We ran DFT-r2SCAN on P-4m2 Si₃Ge with 1.9×10²⁰ Ga atoms/cm³ occupying 0.521% of the Si positions (ordered (non-random) alloy, ordered array of neutral dopants, site adjacent to 2 Si and 2 Ge atoms, undoped-host r2SCAN cell, site point group C2v, SOC off) (remark: the same calculation in HSE06 missed its lab check; another form is close in energy, and other methods may prefer it) and found that its calculated shift in bandgap energy from the undoped to the doped crystal (host-like band edges) is -0.032 eV.